Computed values

rev-vdW-DF2 run on HCl adsorbate on Mo3Si(110), Si-terminated (remark: this method missed its lab check) finished: adsorption energy ΔE_ads (exothermic negative) = -0.29 eV
vdW-DF2 run on Hf(OMe)4 adsorbed on bare TiN(100), not dissociated, surface concentration 0.86E14 cm-2 (remark: the same calculation in r2SCAN+rVV10 missed its lab check; counts from the monomer, though the vapour can be largely dimers) finished: adsorbate binding energy Eb (more negative = stronger binding) = -2.85 eV
r2SCAN+rVV10 run on SiH2/C54-TiSi2(001), clean surface, not dissociated, surface concentration 0.64E14 cm-2 (remark: not checked against measurements; the thin slab distorts; the surface is metastable, as it has a lower form) finished: adsorbate binding energy Eb (more negative = stronger binding) = -3.81 eV
RPBE-D3//r2SCAN+rVV10 run on C2H6/Ge(100) adsorption system, bare p(2×2) substrate with buckled dimers, not dissociated, surface concentration 0.78E14 cm-2 (remark: the same calculation in r2SCAN+rVV10 missed its lab check) finished: adsorbate binding energy Eb (more negative = stronger binding) = -0.24 eV
ωB97M-V//r2SCAN+rVV10 run on (2,4-dimethylpentadienyl)(ethylcyclopentadienyl)ruthenium adsorbed on β-Si3N4(0001) with 6.0 NH2 and 6.0 NH per nm², not dissociated, surface concentration 0.67E14 cm-2 (remark: not checked against measurements) finished: adsorbate binding energy Eb (more negative = stronger binding) = -0.80 eV
r2SCAN+rVV10 run on acetic acid/Ti(0001) adsorption system with a clean substrate surface, not dissociated, surface concentration 0.84E14 cm-2 (remark: this method missed its lab check; the slab's magnetism is unchecked; the slab's magnetism is probably much exaggerated; at best metastable, as a reacted form is lower in r2SCAN+rVV10) finished: adsorbate binding energy Eb (more negative = stronger binding) = -2.75 eV
RPBE-D3//r2SCAN+rVV10 run on AuMe3(PMe3) adsorbed on hydroxylated α-Al2O3(0001), with 15.3 bridging OH per nm², coverage 0.73 per nm², intact (remark: not checked against measurements) finished: adsorbate binding energy Eb (more negative = stronger binding) = -1.17 eV
r2SCAN+rVV10//rev-vdW-DF2 run on SiH4 adsorbed on Mo(110) precovered with 8.9 Cl per nm², 1.12 nm² cell (remark: the same calculation in rev-vdW-DF2 missed its lab check on clean surfaces; an adsorbed state may be short-lived; it may split as it lands) finished: adsorption energy ΔE_ads (exothermic negative) = -0.19 eV
RPBE//rev-vdW-DF2 run on SiH3CH3 adsorbed on Ni/Si-terminated NiSi(010) (axes b < a < c) (remark: the same calculation in rev-vdW-DF2 missed its lab check) finished: adsorption energy ΔE_ads (exothermic negative) = -0.18 eV, formation energy E_f with respect to gaseous CH4, SiH4 and H2 = 0.14 eV
rev-vdW-DF2//r2SCAN+rVV10 run on GaMe3 adsorbed on hydroxylated β-Ga2O3(010), with 5.8 terminal OH and 5.8 bridging OH per nm², not dissociated, surface concentration 0.73E14 cm-2 (remark: not checked against measurements) finished: adsorbate binding energy Eb (more negative = stronger binding) = -0.88 eV
r2SCAN+rVV10 run on Sn(NMe2)4 adsorbed on bare Si(100), with buckled dimers (p(2×2)), coverage 0.85 per nm², intact (remark: this method missed its lab check; at best metastable, as a reacted form is lower in r2SCAN+rVV10) finished: adsorbate binding energy Eb (more negative = stronger binding) = -2.04 eV
r2SCAN+rVV10//rev-vdW-DF2 run on CH3CH2CH3 adsorbate on NbSi2(10-12), Si-terminated (remark: the same calculation in rev-vdW-DF2 missed its lab check) finished: adsorption energy ΔE_ads (exothermic negative) = -0.31 eV, formation energy with CH4(g) and H2(g) as reference states = 1.20 eV
ωB97M-V//r2SCAN+rVV10 run on atomic O adsorbed on bare monoclinic HfO2(001), coverage 0.95 per nm² (remark: not checked against measurements; the surface is metastable, as it has a lower form) finished: adsorbate binding energy Eb (more negative = stronger binding) = -2.88 eV, Ead referenced to 0.5 O2 = -0.21 eV
RPBE-D3//r2SCAN+rVV10 run on HfCl4 on hydroxylated bixbyite In2O3(111) with 3.4 bridging OH per nm², not dissociated, surface concentration 0.56E14 cm-2 (remark: not checked against measurements; at best metastable, as a reacted form is lower in r2SCAN+rVV10; a bond of the surface opens) finished: adsorbate binding energy Eb (more negative = stronger binding) = -2.12 eV
rev-vdW-DF2 run on HCN on the (111) surface of iridium precovered with 5.8 CH species per nm², surface cell area 1.03 nm² (remark: this method missed its lab check on clean surfaces) finished: adsorption energy ΔE_ads (exothermic negative) = -0.96 eV, coverage-induced change in adsorption energy from the clean surface (positive if weaker) = 0.46 eV
RPBE-D3//r2SCAN+rVV10 run on BuSH adsorbed on amorphous SiO2 with 4.1 Si-CH3 per nm², not dissociated, surface concentration 0.69E14 cm-2 (remark: not checked against measurements; one small patch, and a learned potential made the glass) finished: adsorbate binding energy Eb (more negative = stronger binding) = -0.61 eV